We ran PBEsol+DMFT on Zr2Sc4FeAs2 (space group Amm2) and found that its largest lasting moment of a d shell in the paramagnet is 0.379 μB, its largest instantaneous moment of a d shell is 1.815 μB and its mass enhancement of the quasiparticles is 1.081. We ran SCAN on InBPAs (space group Pmn21) and found that its volume is 19 Å³ per atom.